Computed values

bare CoSi2(111), ending in a Si-Co-Si trilayer, surface Co atom (bonded to 7 Si, and to 2 C of the adsorbate; 0.4 Å below the adsorbate-free surface's top heavy atom) beside intact adsorbed CpH, coverage 0.91 per nm² by r2SCAN+rVV10 → shortest Co–Si bond length 2.25 Å, Co-Si bond length (max) 2.46 Å, distance from surface Co to the bonded C atom of the adsorbate 2.19 Å